Calculated properties

We ran optB88-vdW//rev-vdW-DF2 on BCl2 adsorbed on Mo(110) precovered with 23.2 B per nm² (1.12 nm² cell) (remark: the same calculation in rev-vdW-DF2 missed its lab check on clean surfaces; an adsorbed state may be short-lived) and found that its change in adsorption energy relative to the clean surface (positive = weaker binding) is 0.47 eV.